Computed values

Task: estimate the r2SCAN+U result for rhombohedral CrIn3O6 in R-3, No. 148.
Answer: electrons per atom (filled shells, O 2p) 4.9 and band centre from the valence band top (filled shells, O 2p) -2.75 eV

Q: What does r2SCAN+rVV10 give for tetragonal SnAu4BaSb2 in P4/mmm, No. 123?
A: The formation energy is -0.38 eV per atom.